Computed values

Calculations on C14H14CoN8O2 (P2_1/c) with r²SCAN+rVV10 yield a hole density of states mass of 3.7 m_e, an effective density of valence states at 300 K of 1.8e+20 per cm³ and a distance to the next valence band of its spin of 0.16 eV.
With r²SCAN+rVV10, we obtain for Pb3O2(TeO3) (Cmc21) a hole density of states mass of 4.1 m_e, an effective density of valence states at 300 K of 2.1e+20 per cm³ and a distance to the next valence band of 0.22 eV.
With r²SCAN+rVV10, we obtain for Y2MoTe3O12 (Pnma) a hole density of states mass of 3.7 m_e, an effective density of valence states at 300 K of 1.8e+20 per cm³ and a distance to the next valence band of 0.00 eV.
With r²SCAN+rVV10, we obtain for C12H16Br2N2Na2O7S2 (C2) a hole density of states mass of 23 m_e, an effective density of valence states at 300 K of 2.8e+21 per cm³ and a distance to the next valence band of 0.00 eV.
Calculations on PbS (Cmcm) with r²SCAN+rVV10 yield a hole density of states mass of 0.61 m_e, an effective density of valence states at 300 K of 1.2e+19 per cm³ and a distance to the next valence band of 0.54 eV.
Calculations on Sr(H2S)(SH)2 (Pmc2_1) with r²SCAN+rVV10 yield a hole density of states mass of 9.9 m_e, an effective density of valence states at 300 K of 7.8e+20 per cm³ and a distance to the next valence band of 0.00 eV.
With r²SCAN+rVV10, we obtain for Hg2BrF3 (C2/m) a hole density of states mass of 8.3 m_e, an effective density of valence states at 300 K of 6e+20 per cm³ and a distance to the next valence band of 0.01 eV.
Calculations on AgB4O6F (C2) with DFT (r2SCAN) yield a hole density of states mass of 18 m_e, an effective density of valence states at 300 K of 1.9e+21 per cm³ and a distance to the next valence band of 0.00 eV.
With r²SCAN+rVV10, we obtain for Cu2P8Se3I2 (Pbcm) a hole density of states mass of 6.1 m_e, an effective density of valence states at 300 K of 3.8e+20 per cm³ and a distance to the next valence band of 0.00 eV.
Calculations on KSnH3 (P21/m) with DFT (r2SCAN) yield a hole density of states mass of 1.2 m_e, an effective density of valence states at 300 K of 3.4e+19 per cm³ and a distance to the next valence band of 0.98 eV.
Calculations on Zn3(TeO3)2Cl2 (C2/m) with r²SCAN+rVV10 yield a hole density of states mass of 4.8 m_e, an effective density of valence states at 300 K of 2.6e+20 per cm³ and a distance to the next valence band of 0.27 eV.
With r²SCAN+rVV10, we obtain for RhGeS3 (C2/m) a hole density of states mass of 0.71 m_e, an effective density of valence states at 300 K of 1.5e+19 per cm³ and a distance to the next valence band of 0.65 eV.